DFT results

formula; system; functional; remark; total cross section for ionization by electron impact at 70 eV [Å²]; total cross section for ionization by electron impact at 100 eV [Å²]; total cross section for ionization by electron impact at 200 eV [Å²]; total cross section for ionization by electron impact at 500 eV [Å²]; total cross section for ionization by electron impact at 1000 eV [Å²]
gaseous CdMe2; name: dimethylcadmium; binary-encounter-Bethe (BEB) theory on Hartree-Fock orbitals with an ωB97M-V threshold; "not checked against measurements; its ionization threshold is unsure"; 10.5; 10.3; 8.34; 5.04; 3.11
gaseous HfCp(NH2)3; name: triamido(cyclopentadienyl)hafnium; binary-encounter-Bethe (BEB) theory on Hartree-Fock orbitals with an ωB97M-V threshold; "not checked against measurements; Hartree-Fock's electronic state may differ from DFT's"; 22.6; 22.1; 17.6; 10.4; 6.33
gaseous SeH(NHMe); name: hydrido(methylamido)selenium; binary-encounter-Bethe (BEB) theory on Hartree-Fock orbitals with an ωB97M-V threshold; not checked against measurements; 9.58; 9.16; 7.09; 4.07; 2.45
gaseous GeH2(CF3); name: dihydrido(trifluoromethyl)germanium; binary-encounter-Bethe (BEB) theory on Hartree-Fock orbitals with an ωB97M-V threshold; not checked against measurements; 7.62; 7.81; 6.74; 4.27; 2.68
gaseous AsHBr2; name: dibromoarsine; binary-encounter-Bethe (BEB) theory on Hartree-Fock orbitals with an ωB97M-V threshold; not checked against measurements; 11.9; 11.1; 8.20; 4.55; 2.69
gaseous SnMe3(OH); name: hydroxotrimethyltin; binary-encounter-Bethe (BEB) theory on Hartree-Fock orbitals with an ωB97M-V threshold; not checked against measurements; 14.2; 13.8; 10.9; 6.36; 3.84
gaseous Ge(OH)(acac); name: (acetylacetonato)(hydroxo)germanium; binary-encounter-Bethe (BEB) theory on Hartree-Fock orbitals with an ωB97M-V threshold; not checked against measurements; 18.1; 18.0; 14.7; 8.86; 5.43
gaseous WO(OH); name: hydroxooxotungsten; binary-encounter-Bethe (BEB) theory on Hartree-Fock orbitals with an ωB97M-V threshold; "not checked against measurements; Hartree-Fock's electronic state may differ from DFT's"; 7.65; 7.67; 6.42; 3.95; 2.44
gaseous SiF(NMe2)3; name: tris(dimethylamino)fluorosilane; binary-encounter-Bethe (BEB) theory on Hartree-Fock orbitals with an ωB97M-V threshold; not checked against measurements; 26.5; 26.2; 21.2; 12.6; 7.65
gaseous InMe3(py); name: trimethyl(pyridine)indium; binary-encounter-Bethe (BEB) theory on Hartree-Fock orbitals with an ωB97M-V threshold; not checked against measurements; 25.2; 24.6; 19.7; 11.7; 7.16
gaseous Ga(OH); name: hydroxogallium; binary-encounter-Bethe (BEB) theory on Hartree-Fock orbitals with an ωB97M-V threshold; not checked against measurements; 4.88; 4.85; 4.10; 2.66; 1.72
gaseous MoBr(CO)4; name: bromotetracarbonylmolybdenum; binary-encounter-Bethe (BEB) theory on Hartree-Fock orbitals with an ωB97M-V threshold; "not checked against measurements; Hartree-Fock's electronic state may differ from DFT's"; 18.1; 18.1; 15.0; 9.17; 5.66
gaseous PCl2(OSiMe3); name: dichloro(trimethylsiloxy)phosphine; binary-encounter-Bethe (BEB) theory on Hartree-Fock orbitals with an ωB97M-V threshold; not checked against measurements; 21.4; 20.8; 16.3; 9.50; 5.73
gaseous AlMe2(dmp); name: (3-dimethylaminopropyl)dimethylaluminium; binary-encounter-Bethe (BEB) theory on Hartree-Fock orbitals with an ωB97M-V threshold; not checked against measurements; 24.2; 23.4; 18.4; 10.7; 6.44
gaseous CoH2Cl; name: chlorodihydridocobalt; binary-encounter-Bethe (BEB) theory on Hartree-Fock orbitals with an ωB97M-V threshold; "not checked against measurements; its ionization threshold is unsure; Hartree-Fock's electronic state may differ from DFT's; a ground state's spin is unsure; a species has a lower, rearranged form"; 8.05; 7.82; 6.36; 3.91; 2.44
gaseous MoF2Cl2; name: dichlorodifluoromolybdenum; binary-encounter-Bethe (BEB) theory on Hartree-Fock orbitals with an ωB97M-V threshold; "not checked against measurements; Hartree-Fock's electronic state may differ from DFT's"; 11.2; 11.3; 9.47; 5.84; 3.62